Calculated properties

* amorphous 5:1:3 indium-gallium-zinc oxide, In atom (bonded to 6 O; 2.58 Å from the defect) at an O vacancy (charge +2; the missing O was bonded to 1 In, 1 Ga and 2 Zn; nearest metals Zn at 2.0 Å, Zn at 2.3 Å, In at 2.6 Å, Ga at 2.9 Å and Ga at 3.2 Å): DFT (r2SCAN) (remark: not checked against measurements; a learned potential made the glass; includes a lasting rearrangement of the glass; without the cell's charged background, about 0.2 eV higher per unit of positive charge; with the core hole its sign may differ) initial-state chemical shift of the In 1s binding energy from its mean in the defect-free film -0.15 eV, In 1s binding energy shift in the initial-state approximation, relative to the same atom without the defect 0.20 eV